Calculated properties

| Compound | Space group | System | Functional | Remark | Result |
|---|---|---|---|---|---|
| GaN (gallium nitride) | - | molybdenum replacing gallium, charge +2, spin 1/2, about Cs symmetry, nucleus: Ga with 4 N at 1.92 to 2.01 Å, 3.26 Å from the atom with the most spin, mean of 2 alike | hybrid DFT (HSE06) | the isotropic part lacks core polarization | A_iso(⁶⁹Ga) 66.1 MHz; dipolar hyperfine coupling T(⁶⁹Ga) (A∥ = A_iso + 2T) 4.97 MHz |
| Al diffusion along the (10-13)[1-210] symmetric tilt grain boundary in hcp Ru | - | - | RPBE | the same calculation in r2SCAN missed its lab check | energy change on segregation from the lowest-energy site in bulk Ru (negative if energetically favourable) -0.49 eV |
| the aqueous cleavage of the Zr-O bond of Zr(OH)3-OZr(OH)3 (a cluster model of ZrO2) by H3PO4 | - | 1 further explicit water, etchant at 1 mol/L, an alternative to the lowest path found, a path on which the metal first binds the new group | LC-ωPBE-D3(BJ)/SMD//B3LYP-D4 | this method missed its lab check; the metal has fewer neighbors than in many solids, so may react far more easily than its film; the metal may hold too few waters; ωB97M-V's barriers on metals are below measured ones; forms with a further bridge, which can be much lower, were left out | overall free-energy barrier ΔG‡ (25 °C, largest climb from the reactants or any earlier minimum) 52.4 kJ/mol |
| Re adatom on a free-standing h-BN monolayer with a 21.8° 5-7 grain boundary with N-N bonds | - | - | HSE06+rVV10 on r2SCAN+rVV10 geometries | not checked against measurements; the saddle is unconfirmed; a trap on the path costs more to leave; from below, a trap on the path costs more to leave; assumes that the spin changes freely | permeation barrier through the sheet from the upper side, relative to the adsorption site where the atom lands 1.54 eV; through-layer migration barrier for an atom landing on the lower face, relative to its landing site 1.33 eV |
| Zn-Hf co-doped wurtzite Al0.75Sc0.25N with 2.08% Zn and 2.08% Hf on the cation sites | - | fully relaxed, one Al34Sc12HfZnN48 SQS, uniform switching through the layered hexagonal (P6_3/mmc) structure | r2SCAN+rVV10 | - | volume per cation at the transition state 21.62 Å^3; c/a ratio at the transition state 1.289; computed band gap (at the transition state) 2.31 eV |
| hydroxylated α-Al2O3(0001), with 15.3 bridging OH per nm² | - | band of the O-H stretch of hydrogen-bonded OH bonded to two Al (the higher in wavenumber of 2 such; one mode per cell) at the reacting site before the step O-SiMe3* + AlMe3 → O-AlMe2* + SiMe4 (earlier: SiMe3(NMe2) binds at O-H and loses NMe2 as HNMe2), 1.4 nm² cell | DFT-PBEsol | not checked against measurements | IR intensity per cell with the field normal to the surface 130 km/mol |
| amorphous phase of In-Ga-Zn-O with 3:1:1 cation stoichiometry | - | O atom (bonded to 3 In and 1 Zn; 3.37 Å from the defect) at an O vacancy (charge 0; the missing O was bonded to 3 In and 1 Zn; nearest metals In at 2.0 Å, In at 2.1 Å, Zn at 2.5 Å, In at 2.7 Å and Zn at 2.9 Å) | HSE06 on r2SCAN geometries | such values missed their lab check; a learned potential made the glass; it may ionize in a larger cell; the sign means little, as η is near 1 | C_Q (e²qQ/h) of ¹⁷O -1.30 MHz |
| AlF3 | - | recoiling Al atom, α-AlF3 structure, bonded to 6 F, 176-atom cell at 0 K, kicked along [0.3 0.7 -1 0.59], 9° from pointing at a bonded neighbour, on a line that passes 0.3 Å from the F atom 1.8 Å ahead, one trajectory after a recoil of 67.5 eV | DFT (r2SCAN) | not checked against measurements | maximum potential energy along the trajectory relative to the perfect crystal 46.66 eV |
| lone N ad-atom on Ir(110) | - | - | transition-state theory on r2SCAN+rVV10 with PBEsol's prefactor | this method missed its lab check on barriers; the program warned about an electronic state; the slab's magnetism may be an artefact | hop frequency per pathway in the second easiest direction at 25 °C 7.6e-09 s⁻¹; hop frequency per pathway in the second easiest direction at 100 °C 0.00013 s⁻¹; hop frequency per pathway in the second easiest direction at 250 °C 9.2 s⁻¹; hop frequency per pathway in the second easiest direction at 400 °C 4500 s⁻¹ |
| dissociation of SiHBr2* into SiBr2* and H* on Si-terminated hexagonal MoSi2(10-11) | - | - | harmonic transition-state theory on rev-vdW-DF2 | this method missed its lab check on barriers; the surface itself rearranges; a bond is so stretched that an adsorbate may be little more than its pieces; no saddle, as the path falls straight to the products | log10 k_f(200 °C) in s⁻¹ 11.3; log10 k_f(300 °C) in s⁻¹ 11.5; log10 k_f(400 °C) in s⁻¹ 11.6 |
| reaction Si2Cl6* → SiCl2SiCl3* + Cl* on Si-terminated IrSi(011) (axes b < a < c) precovered with 19.1 Ir per nm² | - | periodic surface cell of 1.57 square nanometres | harmonic transition-state theory on optB88-vdW//rev-vdW-DF2 | the same calculation in rev-vdW-DF2 missed its lab check on clean surfaces' barriers; the surface itself rearranges; the saddle is mainly another motion than the bond's breaking; may be too fast, as any rise to the separated fragments isn't counted | log10 k_f(200 °C) in s⁻¹ 10.9; log10 k_f(300 °C) in s⁻¹ 11.1; log10 k_f(400 °C) in s⁻¹ 11.3; common logarithm of the reaction probability per molecule striking the surface from the gas at 300 °C 0.0 |
| amorphous Al2O3 film on amorphous InGaZnO4 | - | O atom (bonded to 1 S at 1.54 Å, 1 Al at 1.87 Å and 1 In at 2.43 Å; bonded to the added S; at the interface) at an O vacancy with added S (charge +6; 0.9 Å into the amorphous InGaZnO4 from the interface) in a stack | HSE06 ΔSCF | atoms' shifts narrowly missed their lab check; one small model of the interface; includes a wider rearrangement of the stack; an unsure alignment; atoms move off their sites | core-level O 1s binding-energy shift (relative to the mean line inside the atom's own layer without the defect) 3.36 eV |
| cubic Y2O3 | Ia-3 | vacancy of O next to interstitial H, charge +1, C1 symmetry, local vibrational mode: the highest of 3 | DFT (r2SCAN) | the H fills the vacancy | fraction of the mode's kinetic energy localized on the defect's H atom 0.98; angular deviation from ⟨111⟩ of the motion of the hydrogen atom in the defect 22 degrees |
| H-capped 4H-SiC(0001) with 1.0 H per nm² swapped for Cl (one H on every top Si before exchange) | - | reaction H(surface) + HCl(g) → Cl(surface) + H2(g), in-plane supercell area: 0.98 nm2 | rev-vdW-DF2//r2SCAN+rVV10 | r2SCAN+rVV10 missed its lab check on metals; on the hexagonally stacked one of this polytype's two terraces | mean differential reaction energy over the range from zero to this coverage -0.95 eV |
| ZrCl4 + BBr3 → ZrBrCl3 + BBr2Cl (gas-phase ligand exchange) | - | - | PW6B95-D3(BJ)//ωB97X-D3(BJ) | not checked against measurements | TS enthalpy at 298 K relative to separated reactants (singlet pathway, step 1 of 2) 6.9 kJ/mol |
| hydroxylated hexagonal La2O3(0001), with 10.0 OH per nm² | - | reaction OH* + tBuOH → OtBu* + H2O (surface group's replacement), 1.20 nm² cell | rev-vdW-DF2//r2SCAN+rVV10 | not checked against measurements | adsorption energy of the reactant before it reacts (negative values mean binding) -1.04 eV |
| Si vacancy containing 4 H atoms close to the interface between Si3N4 and the underlying Si(001) | - | distance from interface 1 into the Si: 3.8 Å | hybrid DFT (HSE06) | one site in one model; one charge is only metastable; this method missed its lab check | trap energy E_T − E_V for the +2/0 transition, referenced to the Si valence band -0.23 eV; trap energy E_T − E_V for the +1/0 transition, referenced to the Si valence band -0.46 eV |
| gas-phase dissociative electron attachment e⁻ + Te(NEt2)(OH) → Te(NEt2) + OH⁻ | - | - | CCSD(T)//ωB97X-D3(BJ) | not checked against measurements | 0 K thermochemical limit for the reaction 1.00 eV |
| splitting of Ti(CH3)Cl3* into TiCl3* + CH3* on the mixed silicon/titanium-terminated Ti5Si3(0001) surface | - | - | r2SCAN+rVV10//rev-vdW-DF2 | the same calculation in rev-vdW-DF2 missed its lab check; run without spin, with rev-vdW-DF2's change with spin added; the program warned about an electronic state; a stray imaginary mode, so a lower structure may lie near; it probably has a faster way to split | activation energy from the adsorbed reactant 0.27 eV |
| amorphous phase of In-Ga-Zn-O with 2:1:3 cation stoichiometry | - | O atom (bonded to 2 Ga and 1 Zn at 1.82 to 2.01 Å), quenched sample no. 3, free of defects | HSE06 on r2SCAN geometries | such values missed their lab check; a learned potential made the glass | C_Q (e²qQ/h) of ¹⁷O 5.66 MHz |
| dissociation of adsorbed SiH2Cl2 into adsorbed SiHCl2 and H on Cl-covered, Si-terminated tetragonal WSi2(112) (8.0 Cl nm⁻²) | - | periodic surface cell of 1.24 square nanometres | harmonic transition-state theory on optB88-vdW//rev-vdW-DF2 | the same calculation in rev-vdW-DF2 missed its lab check on clean surfaces' barriers; the surface itself rearranges; the layer rearranges into a lower form than its reference; the layer has a lower arrangement that the search missed; counts from the reactant's rearranged layer; the top may be too high, as its layer is in a higher form than the reactant's; may include a further rebuilding of the surface | log10 k_f(200 °C) in s⁻¹ -11.5; log10 k_f(300 °C) in s⁻¹ -7.4; log10 k_f(400 °C) in s⁻¹ -4.5 |
| amorphous SiO2 bearing 2.1 trimethylsiloxy (OSiMe3) groups and 2.1 OH per nm² | - | Cl atom (bonded to Hf; Cl-Hf 2.40 Å; one of 2 alike) of intact adsorbed HfCl4, 0.69 nm⁻² coverage | r2SCAN ΔSCF on r2SCAN+rVV10 geometries | not checked against measurements; one small patch, and a learned potential made the glass; the surface is metastable, as it has a lower form | E_B(Cl 2p3/2) − E_B(Cl 2p3/2, Cl bonded to Hf in HfCl4 gas) -2.99 eV; initial-state contribution to the Cl 2p3/2 core-level shift relative to Cl bonded to Hf in gas-phase HfCl4 -2.14 eV; final-state contribution to the Cl 2p3/2 core-level shift relative to Cl bonded to Hf in gas-phase HfCl4 -0.85 eV |
| hydrogen interstitial (H_i) in amorphous Sn-Zn oxide with Sn:Zn = 1:1 | - | E_F at CBM, ½H2 as reference state, 155-atom structure no. 6 | HISS | a learned potential made the glass; not checked against measurements | formation energy at the most stable site in charge state +1 -0.88 eV; defect formation energy at the lowest-energy site (q = -1, only the hydride counted for q = -1) 0.48 eV |
| gaseous Sb(SMe)3 | - | name: tris(methanethiolato)antimony | G0W0@ωB97X-D3(BJ)//ωB97X-D3(BJ) | - | binding energy of occupied level 1, counted from the highest, with levels of like energy grouped 8.6 eV |